formula; symmetry; theory; remark; enthalpy of mixing ΔH_mix from the F-43m end members GaN and GaP [meV atom⁻¹]
Ga₄PN₃; P-43m, cubic; WC; doubtful: it includes the strain energy of another functional's geometry; 195.6
Ga4P3N; P-43m; DFT-PBEsol; doubtful: it includes the strain energy of another functional's geometry; 151.4